Computed values

r²SCAN+U predicts that a disordered solid solution of NixFe1−xWO4 (x = 0.5) (No. 13) has a volume of 11 Å³ per atom.

r²SCAN+rVV10 gives a disordered solid solution of Zr(Te1−xSx)2 (x = 0.7595) (No. 164) a volume of 26 Å³ per atom.

r²SCAN predicts that a disordered solid solution of Pt2Si0.75Sn2.25 (No. 194) has a volume of 20 Å³ per atom.

r²SCAN gives a random alloy of LuNb0.5Ta0.5O4 (C2/c) a volume of 12 Å³ per atom.